r²SCAN+SOC run on AgCu₂Au (No. 119) finished: density of states within about 0.2 eV of the Fermi energy = 0.266 states/eV per atom, average v_F = 11.52 10⁵ m/s
r2SCAN run on Pb₃Sn₂Si₃ (No. 38), +0.75% biaxial strain in the (001) plane (remark: doubtful: the k-mesh, or the interpolation on it, may be too coarse) finished: density of states within about 0.2 eV of the Fermi energy = 0.122 states/eV per atom
PBEsol run on BiAuCa (No. 186), -1.5% biaxial strain in the (0001) plane finished: density of states within about 0.2 eV of the Fermi energy = 0.181 states/eV per atom, elastic strain energy = 5.670 meV per atom, mean biaxial stress (tension positive) = -2.368 GPa
HSE06 run on Ru₂Cu₃Ti₅ (No. 156) finished: density of states within about 0.2 eV of the Fermi energy = 0.686 states/eV per atom
PBEsol run on ScSe₄ (No. 124) finished: density of states within about 0.2 eV of the Fermi energy = 0.293 states/eV per atom
PBEsol run on Ga₃Cr₇ (No. 12), +4.5% uniaxial strain along [010], other dimensions held (remark: doubtful) finished: density of states within about 0.2 eV of the Fermi energy = 0.432 states/eV per atom, spin polarisation in the vicinity of the Fermi level = -25.18 %, maximum local spin moment = 2.117 μ_B, elastic strain energy = 17.62 meV per atom, longitudinal stress in uniaxial tension (+) or compression (−) = 9.856 GPa
PBEsol run on bcc Sb, at 1 GPa finished: density of states within about 0.2 eV of the Fermi energy = 0.596 states/eV per atom, average v_F = 14.73 10⁵ m/s
BEEF-vdW run on 4H-Ag (No. 194) finished: density of states within about 0.2 eV of the Fermi energy = 0.283 states/eV per atom, average v_F = 13.92 10⁵ m/s
r2SCAN run on Fe2CoPt2Ni3 (Pmmm), at 4 GPa finished: density of states within about 0.2 eV of the Fermi energy = 0.417 states/eV per atom, spin polarisation in the vicinity of the Fermi level = -28.13 %, maximum local spin moment = 3.241 μ_B
rMS-RPBEl run on AgOsTaO₆ (No. 149) finished: density of states within about 0.2 eV of the Fermi energy = 0.289 states/eV per atom, spin polarisation in the vicinity of the Fermi level = 76.16 %, maximum local spin moment = 1.438 μ_B
r2SCAN run on GaAuLa (No. 194) finished: density of states within about 0.2 eV of the Fermi energy = 0.609 states/eV per atom
BEEF-vdW run on SnPtRhSc (No. 119) (remark: doubtful: the average over energy may be far from the value at the Fermi level itself, and can even change the other way) finished: density of states within about 0.2 eV of the Fermi energy = 0.533 states/eV per atom
PBEsol run on FeMn₅ (No. 8), -1.6% biaxial strain in the (100) plane finished: density of states within about 0.2 eV of the Fermi energy = 1.189 states/eV per atom, elastic strain energy = 9.755 meV per atom, mean biaxial stress (tension positive) = -9.858 GPa
PBEsol run on Mo4Cu3 (Fmmm), on the lattice of Mo4Ag3 finished: density of states within about 0.2 eV of the Fermi energy = 0.780 states/eV per atom
r2SCAN run on Mo₂VTi₂ (No. 166) finished: density of states within about 0.2 eV of the Fermi energy = 1.234 states/eV per atom
r2SCAN run on SnCu₂SiP₄ (No. 82) finished: density of states within about 0.2 eV of the Fermi energy = 0.486 states/eV per atom
PBEsol run on BiSn₂Cu₄Sb (No. 22) finished: density of states within about 0.2 eV of the Fermi energy = 0.429 states/eV per atom
HSE06 run on Sr2Au6Pb (Fm-3m) finished: density of states within about 0.2 eV of the Fermi energy = 0.317 states/eV per atom
LDA run on Ba₄AsSe₃ (No. 221) finished: density of states within about 0.2 eV of the Fermi energy = 0.565 states/eV per atom
LDA run on NiCo₃ (No. 187), +1% biaxial strain in the (0001) plane, other dimensions held finished: density of states within about 0.2 eV of the Fermi energy = 1.003 states/eV per atom, average v_F = 2.934 10⁵ m/s, spin polarisation in the vicinity of the Fermi level = -62.58 %, maximum local spin moment = 1.542 μ_B, elastic strain energy = 3.664 meV per atom, mean biaxial stress (tension positive) = 5.588 GPa
LDA run on Lu2Mo2C3 (C2/m), +1.5% biaxial strain in the (001) plane finished: density of states within about 0.2 eV of the Fermi energy = 0.331 states/eV per atom
SCAN+rVV10 run on W₂MoSe₃Te₃ (No. 156) finished: density of states within about 0.2 eV of the Fermi energy = 0.296 states/eV per atom
TASK run on rock-salt HgTe (Fm-3m), at 3 GPa finished: density of states within about 0.2 eV of the Fermi energy = 0.524 states/eV per atom, average v_F = 8.440 10⁵ m/s
SCAN run on Al₅Ni₃IrRu (No. 99), +3% biaxial strain in the (001) plane, other dimensions held finished: density of states within about 0.2 eV of the Fermi energy = 0.396 states/eV per atom